{"formula": "amorphous Al2O3 with 7.2 OH per nm²", "case": "reaction Mo(cht)(CO)3 → Mo(cht)(CO)2* + CO (Mo(cht)(CO)3 = tricarbonyl(cycloheptatriene)molybdenum) at a full inhibitor layer of bis(dimethylamino)dimethylsilane (bound by SiMe2(NMe2)2 + H* → SiC4H12N* + C2H7N; 1.8 per nm²), less one molecule per cell,, 1.11 nm² cell, gas at 10 Pa", "xc": "transition-state theory on HSE06-D3(BJ)//r2SCAN+rVV10", "remark": "not checked against measurements; one patch of a glass that a learned potential made; the slab has a lower form; with estimated vibrations", "Arrhenius activation energy of the reaction from the adsorbed state at 250 °C [eV]": 1.59, "base-10 logarithm of the unimolecular rate constant from the adsorbed state in s⁻¹ at 250 °C": -2.2, "log10 of the rate constant of the reverse reaction in s⁻¹ at 250 °C": 6.7, "decadic logarithm of the reaction probability per incident molecule at 250 °C": -11.1}
{"formula": "bare (0001) face of ruthenium", "case": "reaction Ru(tmm)(CO)3 → C7H5O3Ru* + H* (by C-H scission; Ru(tmm)(CO)3 = tricarbonyl(trimethylenemethane)ruthenium) at a full inhibitor layer of butylphosphonic acid (bound by BuPO3H2 → PC4H10O3* + ½ H2; 5.7 per nm²), less one molecule per cell,, 1.57 nm² periodic slab, gas held at 10 Pa", "xc": "transition-state theory on r2SCAN+rVV10", "remark": "not checked against measurements; from a constrained structure, not a true saddle; the reference layer relaxed to a lower form; the top may be a constrained point on the way into the layer; with estimated vibrations", "Arrhenius activation energy of the reaction from the adsorbed state at 250 °C [eV]": 1.90, "log10 A (s⁻¹), reaction from the adsorbed state, 250 °C": 12.5, "base-10 logarithm of the unimolecular rate constant from the adsorbed state in s⁻¹ at 250 °C": -5.9, "log10 of the rate constant of the reverse reaction in s⁻¹ at 250 °C": 5.5, "decadic logarithm of the reaction probability per incident molecule at 250 °C": -19.8}
{"formula": "amorphous SiO2 with 4.1×10¹⁴ OH/cm²", "case": "reaction OH* + Hthd → thd* + H2O (Hthd = 2,2,6,6-tetramethyl-3,5-heptanedione (enol)), 1.45 nm² periodic slab, gas held at 10 Pa", "xc": "transition-state theory on rev-vdW-DF2//r2SCAN+rVV10", "remark": "this method missed its lab check on sticking probabilities; one patch of a glass that a learned potential made; the slab has a lower form", "Arrhenius activation energy of the reaction from the adsorbed state at 250 °C [eV]": 1.18, "base-10 logarithm of the unimolecular rate constant from the adsorbed state in s⁻¹ at 250 °C": 0.6, "log10 of the rate constant of the reverse reaction in s⁻¹ at 250 °C": 7.3, "decadic logarithm of the reaction probability per incident molecule at 250 °C": -8.0}
{"formula": "NH2/NH-terminated amorphous Si3N4 (4.3 NH2/nm², 4.3 NH/nm²)", "case": "reaction N-[C3H7Cl2Si]* + HfCl4 → N-HfCl3* + [C3H7Cl2Si]Cl at a full inhibitor layer of trichloro(propyl)silane (bound by Si(nPr)Cl3 + H* → SiC3H7Cl2* + HCl; 2.6 per nm²), less one molecule per cell,, 1.16 nm² periodic slab, gas held at 10 Pa", "xc": "transition-state theory on HSE06-D3(BJ)//r2SCAN+rVV10", "remark": "not checked against measurements; an unconfirmed saddle; its edge-sharing tetrahedra may be unusually reactive; one patch of a glass that a learned potential made; the slab has a lower form; with estimated vibrations", "Arrhenius activation energy of the reaction from the adsorbed state at 250 °C [eV]": 1.37, "base-10 logarithm of the unimolecular rate constant from the adsorbed state in s⁻¹ at 250 °C": -0.1, "log10 of the rate constant of the reverse reaction in s⁻¹ at 250 °C": 1.4, "decadic logarithm of the reaction probability per incident molecule at 250 °C": -12.5}
{"formula": "amorphous HfO2 with 6.7×10¹⁴ OH/cm²", "case": "reaction C6H13S* + H2O → HexSH + OH* at a full inhibitor layer of hexanethiol (bound by HexSH + OH* → C6H13S* + H2O; 4.2 per nm²), 1.19 nm² periodic slab, gas held at 10 Pa", "xc": "transition-state theory on optB88-vdW//r2SCAN+rVV10", "remark": "r2SCAN+rVV10 missed its lab check on layers' densities and losses; one patch of a glass that a learned potential made", "Arrhenius activation energy of the reaction from the adsorbed state at 250 °C [eV]": 0.85, "base-10 logarithm of the unimolecular rate constant from the adsorbed state in s⁻¹ at 250 °C": 4.8, "log10 of the rate constant of the reverse reaction in s⁻¹ at 250 °C": 12.9, "decadic logarithm of the reaction probability per incident molecule at 250 °C": -5.9}
{"formula": "hydroxylated monoclinic ZrO2(-111), with 4.5 bridging OH per nm²", "case": "reaction HfCp2Cl2 → Hf(C5H5)2Cl* + Cl* (HfCp2Cl2 = dichlorobis(cyclopentadienyl)hafnium), 1.33 nm² cell, gas at 10 Pa", "xc": "transition-state theory on optB88-vdW//r2SCAN+rVV10", "remark": "r2SCAN+rVV10 missed its lab check on sticking probabilities; includes a rearrangement of the surface", "Arrhenius activation energy of the reaction from the adsorbed state at 250 °C [eV]": 0.15, "base-10 logarithm of the unimolecular rate constant from the adsorbed state in s⁻¹ at 250 °C": 10.8, "log10 of forward reaction events per site per second at 250 °C, disregarding the reverse reaction": 4.1}
{"formula": "bare (111) face of copper", "case": "reaction [C6H6N]* + Hf(MeCp)2Me(OMe) → Me* + [C6H6N]Hf(MeCp)2(OMe) (Hf(MeCp)2Me(OMe) = methoxo(methyl)bis(methylcyclopentadienyl)hafnium) at a full inhibitor layer of aniline (bound by aniline → C6H6N* + ½ H2; 5.4 per nm²), 1.48 nm² periodic slab, gas held at 10 Pa", "xc": "transition-state theory on rev-vdW-DF2//r2SCAN+rVV10", "remark": "not checked against measurements; a surface atom is drawn up, over an unknown barrier; an inhibitor lifts off the surface, over an unknown barrier; from a constrained structure, not a true saddle; its electronic state is in doubt; with estimated vibrations", "Arrhenius activation energy of the reaction from the adsorbed state at 250 °C [eV]": 2.46, "base-10 logarithm of the unimolecular rate constant from the adsorbed state in s⁻¹ at 250 °C": -12.2, "decadic logarithm of the reaction probability per incident molecule at 250 °C": -26.7}
{"formula": "amorphous TiO2 with 4.1×10¹⁴ OH/cm²", "case": "reaction O-H* + Ru(tmm)(CO)3 → O-Ru(CO)3(tmm·H)* (Ru(tmm)(CO)3 = tricarbonyl(trimethylenemethane)ruthenium) at a full inhibitor layer of acetylacetone (enol) (bound by Hacac + OH* → C5H7O2* + H2O; 2.0 per nm²), 1.46 nm² periodic slab, gas held at 10 Pa", "xc": "transition-state theory on r2SCAN+rVV10", "remark": "not checked against measurements; from a constrained structure, not a true saddle; one patch of a glass that a learned potential made; with estimated vibrations", "Arrhenius activation energy of the reaction from the adsorbed state at 250 °C [eV]": 1.45, "log10 A (s⁻¹), reaction from the adsorbed state, 250 °C": 12.7, "base-10 logarithm of the unimolecular rate constant from the adsorbed state in s⁻¹ at 250 °C": -1.2, "log10 of the rate constant of the reverse reaction in s⁻¹ at 250 °C": 4.8, "log10 of forward reaction events per site per second at 250 °C, disregarding the reverse reaction": -7.6}
{"formula": "TiN (100), bare", "case": "reaction [C2H3O2]* + Mo(MeCp)(CO)2(NO) → [C2H3O2]Mo(MeCp)(CO)(NO)* + CO (Mo(MeCp)(CO)2(NO) = dicarbonyl(methylcyclopentadienyl)(nitrosyl)molybdenum) at a full inhibitor layer of acetic acid (bound by AcOH → C2H3O2* + ½ H2; 5.6 per nm²), 1.78 nm² periodic slab, gas held at 10 Pa", "xc": "transition-state theory on r2SCAN+rVV10", "remark": "not checked against measurements; a higher saddle may lie on the way; an unconfirmed saddle; other bonds change too; with estimated vibrations", "Arrhenius activation energy of the reaction from the adsorbed state at 250 °C [eV]": 2.16, "log10 A (s⁻¹), reaction from the adsorbed state, 250 °C": 10.5, "base-10 logarithm of the unimolecular rate constant from the adsorbed state in s⁻¹ at 250 °C": -10.3, "log10 of the rate constant of the reverse reaction in s⁻¹ at 250 °C": 9.9, "decadic logarithm of the reaction probability per incident molecule at 250 °C": -24.3}
{"formula": "bare (110) face of molybdenum", "case": "reaction C4H10O3P* + H2O → BuPO3H2 + OH* at a full inhibitor layer of butylphosphonic acid (bound by BuPO3H2 → PC4H10O3* + ½ H2; 5.9 per nm²), 1.54 nm² periodic slab, gas held at 10 Pa", "xc": "transition-state theory on r2SCAN+rVV10", "remark": "this method missed its lab check on layers' densities and losses; a higher saddle may lie on the way; includes a rearrangement of the surface; other bonds change too", "Arrhenius activation energy of the reaction from the adsorbed state at 250 °C [eV]": 0.68, "log10 A (s⁻¹), reaction from the adsorbed state, 250 °C": 9.6, "base-10 logarithm of the unimolecular rate constant from the adsorbed state in s⁻¹ at 250 °C": 3.0}
{"formula": "bare (110) face of tungsten", "case": "reaction Hf(NMe2)4 → C8H23HfN4* + H* (by C-H scission; Hf(NMe2)4 = tetrakis(dimethylamido)hafnium) at a full inhibitor layer of diethyl sulfide (bound by Et2S → C2H5S* + C2H5*; 2.7 per nm²), less one molecule per cell,, 1.48 nm² periodic slab, gas held at 10 Pa", "xc": "transition-state theory on rev-vdW-DF2//r2SCAN+rVV10", "remark": "not checked against measurements; an unconfirmed saddle; the inhibitors move aside, over an unknown barrier; with estimated vibrations", "Arrhenius activation energy of the reaction from the adsorbed state at 250 °C [eV]": 0.36, "base-10 logarithm of the unimolecular rate constant from the adsorbed state in s⁻¹ at 250 °C": 5.1, "log10 of the rate constant of the reverse reaction in s⁻¹ at 250 °C": 5.9, "decadic logarithm of the reaction probability per incident molecule at 250 °C": -7.4}